Calculated properties

Calculations on (Bi, Sc) co-substituted perovskite SrTiO3 (4 Bi on Sr sites and 4 Sc on Ti sites per 8 formula units) (one quasirandom cell, free-standing (stress-free), SG Cc (No. 9)) with r2SCAN+rVV10 (remark: not checked against measurements) yield an average length of the bonds to strontium of 2.644 Å, a shortest Sr bond length of 2.500 Å, an effective coordination number (ECoN) of Sr of 8.2, a maximum atomic displacement of Sr relative to its ideal position of 0.34 Å, an average length of the bonds to bismuth of 2.351 Å and a shortest Bi bond length of 2.213 Å. With r2SCAN+rVV10, we obtain for perovskite SrZrO3 with 1 Y substituting for Zr and 1 H interstitial per 8 formula units (most stable of the configurations tested, unstressed, P1 space group) (remark: not checked against measurements) an average length of the bonds to strontium of 2.654 Å, a shortest Sr bond length of 2.422 Å, an effective coordination number (ECoN) of Sr of 7.4, a maximum atomic displacement of Sr relative to its ideal position of 0.43 Å, an average length of the bonds to zirconium of 2.102 Å and a shortest Zr bond length of 1.983 Å. With r2SCAN+rVV10, we obtain for perovskite-type SrZrO3 co-doped on the Zr sublattice with 1 Mg and 1 W per 8 formula units (most stable configuration found, cell and ions fully relaxed, P-1 symmetry) (remark: not checked against measurements) an average length of the bonds to strontium of 2.684 Å, a shortest Sr bond length of 2.479 Å, an effective coordination number (ECoN) of Sr of 8.2, a maximum atomic displacement of Sr relative to its ideal position of 0.25 Å, an average length of the bonds to zirconium of 2.090 Å and a shortest Zr bond length of 2.053 Å. With r2SCAN+rVV10, we obtain for Sr4Hf3O10 in the Ruddlesden-Popper structure ((001) epilayer with -2% biaxial strain, sp. gr. P21/c) (remark: not checked against measurements; the Ruddlesden-Popper cell can't hold tilts that may lower it) an average length of the bonds to strontium of 2.664 Å, a shortest Sr bond length of 2.459 Å, an effective coordination number (ECoN) of Sr of 7.6, a maximum atomic displacement of Sr relative to its ideal position of 0.14 Å, an average length of the bonds to hafnium of 2.064 Å and a shortest Hf bond length of 2.044 Å.